Calculated properties

formula & space group & case & functional & remark & substitution energy [eV] \\
\hline
HfTiO₄ (hafnium titanium oxide) & P2₁2₁2 & bismuth-for-titanium substitution (Bi_Ti), 1 in 4 & optB88-vdW & doubtful: it includes the strain energy of another functional's geometry & 7.5 \\